Simulation summary

## AgGa₂In₂Li₂NaS₈ in C2, no. 5
PBEsol+D3(BJ) results
calculated energy gap: 1.8 eV

## AlInSb₂ in Cm, no. 8, (010) surface plane, 11.2 Å film
DFT-PBEsol results
calculated energy gap: 0.0 eV

## TaRu3, (0001) film, about 9 Å thick, with Co for the outermost Ru
hybrid DFT (HSE06) results
calculated energy gap: 0.0 eV

## RbBi2Br7 in P-1, (100) surface, 14.7 Å film
HISS results
calculated energy gap: 3.5 eV